Within r2SCAN, ordered Zr$_{0.5}$Ti$_{0.5}$Fe (space group P4/mmm, tetragonal) is found to have an E$_{form}$ of -0.08 eV atom⁻¹.

Within r2SCAN, the sodium neptunium titanium sulfide Na$_2$NpTi$_2$S$_6$ (space group C2/m, monoclinic) is found to have an E$_{form}$ of -1.67 eV atom⁻¹.

NbCrGaC (space group P-6m2) was studied in r2SCAN, where its E$_{form}$ equals -0.33 eV atom⁻¹.

Within r2SCAN, the calcium indium gallium oxide Ca$_2$InGaO$_5$ (space group Cmc2$_1$, orthorhombic) is found to have an E$_{form}$ of -2.55 eV atom⁻¹.